First-principles data

Sc2TiO5 (scandium titanium oxide) (Cmcm, No. 63), temperature: 900, bands: hse06, carriers: holes, doping: 19 / AMSET without the carriers' screening of phonons (r2SCAN's bands fitted to HSE06's, with spin-orbit coupling) / mobility of holes at 900 K by AMSET: 1 cm²/(V s) / mobility of holes at 900 K by AMSET along the second-best axis: 1 cm²/(V s) / share of polar phonons in the pure crystal's scattering of holes at 900 K: 98 % / rate at which polar phonons scatter holes in the pure crystal at 900 K: 753.6 per ps / mobility with 10¹⁹ holes per cm³ at 900 K by AMSET: 1 cm²/(V s) / conductivity with 10¹⁹ holes per cm³ at 900 K by AMSET: 2 S/cm
Sc2GeI2 (R-3m, No. 166) / AMSET without the carriers' screening of phonons (r2SCAN's bands fitted to HSE06's, with spin-orbit coupling) / mobility of holes at 900 K by AMSET: 16 cm²/(V s) / peak power factor with holes at 900 K by AMSET: 10.2 μW/(cm K²) / Seebeck coefficient with 10¹⁹ holes per cm³ at 900 K by AMSET: -65 μV/K / peak figure of merit with holes at 900 K for an assumed lattice: 0.39 / mobility of holes at 900 K by AMSET along the second-best axis: 23 cm²/(V s) / rate at which polar phonons scatter holes in the pure crystal at 900 K: 150.5 per ps
Ag2MgSiTe4 (I-42m) / AMSET without the carriers' screening of phonons (r2SCAN's bands fitted to HSE06's, with spin-orbit coupling) / mobility of holes at 900 K by AMSET: 19 cm²/(V s) / peak power factor with holes at 900 K by AMSET: 16.4 μW/(cm K²) / Seebeck coefficient with 10¹⁹ holes per cm³ at 900 K by AMSET: 434 μV/K / peak figure of merit with holes at 900 K for an assumed lattice: 0.87 / mobility of holes at 900 K by AMSET along the second-best axis: 20 cm²/(V s) / rate at which polar phonons scatter holes in the pure crystal at 900 K: 110.8 per ps
ordered Mg0.5Cd0.5Te0.5S0.5 (P3m1, No. 156) / AMSET without the carriers' screening of phonons (r2SCAN's bands fitted to HSE06's, with spin-orbit coupling) / mobility of holes at 900 K by AMSET: 12 cm²/(V s) / peak power factor with holes at 900 K by AMSET: 5.6 μW/(cm K²) / Seebeck coefficient with 10¹⁹ holes per cm³ at 900 K by AMSET: 380 μV/K / peak figure of merit with holes at 900 K for an assumed lattice: 0.41 / mobility of holes at 900 K by AMSET along the second-best axis: 18 cm²/(V s) / rate at which polar phonons scatter holes in the pure crystal at 900 K: 262.3 per ps
MgZn3O4 (Cm) / AMSET without the carriers' screening of phonons (r2SCAN's bands fitted to HSE06's, with spin-orbit coupling) / mobility of holes at 900 K by AMSET: 1 cm²/(V s) / peak power factor with holes at 900 K by AMSET: 6.5 μW/(cm K²) / Seebeck coefficient with 10¹⁹ holes per cm³ at 900 K by AMSET: 602 μV/K / peak figure of merit with holes at 900 K for an assumed lattice: 0.48 / mobility of holes at 900 K by AMSET along the second-best axis: 1 cm²/(V s) / rate at which polar phonons scatter holes in the pure crystal at 900 K: 625.1 per ps
ordered Mg0.5Zn0.5Se0.5S0.5 (P3m1, No. 156) / AMSET without the carriers' screening of phonons (r2SCAN's bands fitted to HSE06's, with spin-orbit coupling) / mobility of holes at 900 K by AMSET: 5 cm²/(V s) / peak power factor with holes at 900 K by AMSET: 7.5 μW/(cm K²) / Seebeck coefficient with 10¹⁹ holes per cm³ at 900 K by AMSET: 458 μV/K / peak figure of merit with holes at 900 K for an assumed lattice: 0.43 / mobility of holes at 900 K by AMSET along the second-best axis: 7 cm²/(V s) / rate at which polar phonons scatter holes in the pure crystal at 900 K: 339.5 per ps
AgZn2InS4 (I-4), temperature: 900, bands: hse06, carriers: holes, doping: 19 / AMSET without the carriers' screening of phonons (r2SCAN's bands fitted to HSE06's, with spin-orbit coupling) / mobility of holes at 900 K by AMSET: 4 cm²/(V s) / mobility of holes at 900 K by AMSET along the second-best axis: 4 cm²/(V s) / share of polar phonons in the pure crystal's scattering of holes at 900 K: 93 % / rate at which polar phonons scatter holes in the pure crystal at 900 K: 356.0 per ps / mobility with 10¹⁹ holes per cm³ at 900 K by AMSET: 4 cm²/(V s) / conductivity with 10¹⁹ holes per cm³ at 900 K by AMSET: 6 S/cm
Ba9Nb2O(CN2)N8 (P-1, No. 2) / AMSET without the carriers' screening of phonons (r2SCAN's bands fitted to HSE06's, with spin-orbit coupling) / mobility of holes at 900 K by AMSET: 0.0 cm²/(V s) / peak power factor with holes at 900 K by AMSET: 0.3 μW/(cm K²) / Seebeck coefficient with 10¹⁹ holes per cm³ at 900 K by AMSET: 599 μV/K / peak figure of merit with holes at 900 K for an assumed lattice: 0.02 / mobility of holes at 900 K by AMSET along the second-best axis: 0.0 cm²/(V s) / rate at which polar phonons scatter holes in the pure crystal at 900 K: 732.1 per ps
3R-ZrCl2 / AMSET without the carriers' screening of phonons (r2SCAN's bands fitted to HSE06's, with spin-orbit coupling) / mobility of holes at 900 K by AMSET: 70 cm²/(V s) / peak power factor with holes at 900 K by AMSET: 50.8 μW/(cm K²) / Seebeck coefficient with 10¹⁹ holes per cm³ at 900 K by AMSET: 505 μV/K / peak figure of merit with holes at 900 K for an assumed lattice: 2.39 / mobility of holes at 900 K by AMSET along the second-best axis: 105 cm²/(V s) / rate at which polar phonons scatter holes in the pure crystal at 900 K: 30.3 per ps
ordered Ga0.2Al0.8Sb (Imm2, No. 44) / AMSET without the carriers' screening of phonons (r2SCAN's bands fitted to HSE06's, with spin-orbit coupling) / mobility of holes at 900 K by AMSET: 119 cm²/(V s) / peak power factor with holes at 900 K by AMSET: 41.5 μW/(cm K²) / Seebeck coefficient with 10¹⁹ holes per cm³ at 900 K by AMSET: 386 μV/K / peak figure of merit with holes at 900 K for an assumed lattice: 1.77 / mobility of holes at 900 K by AMSET along the second-best axis: 118 cm²/(V s) / rate at which polar phonons scatter holes in the pure crystal at 900 K: 28.6 per ps
MoTe2 (molybdenum telluride) (R3m, No. 160) / AMSET without the carriers' screening of phonons (r2SCAN's bands fitted to HSE06's, with spin-orbit coupling) / mobility of holes at 900 K by AMSET: 16 cm²/(V s) / peak power factor with holes at 900 K by AMSET: 89.9 μW/(cm K²) / Seebeck coefficient with 10¹⁹ holes per cm³ at 900 K by AMSET: 535 μV/K / peak figure of merit with holes at 900 K for an assumed lattice: 2.62 / mobility of holes at 900 K by AMSET along the second-best axis: 23 cm²/(V s) / rate at which polar phonons scatter holes in the pure crystal at 900 K: 29.7 per ps
MgBeSi2As4 (I-4, No. 82) / AMSET without the carriers' screening of phonons (r2SCAN's bands fitted to HSE06's, with spin-orbit coupling) / mobility of holes at 900 K by AMSET: 41 cm²/(V s) / peak power factor with holes at 900 K by AMSET: 39.0 μW/(cm K²) / Seebeck coefficient with 10¹⁹ holes per cm³ at 900 K by AMSET: 472 μV/K / peak figure of merit with holes at 900 K for an assumed lattice: 1.62 / mobility of holes at 900 K by AMSET along the second-best axis: 40 cm²/(V s) / rate at which polar phonons scatter holes in the pure crystal at 900 K: 54.0 per ps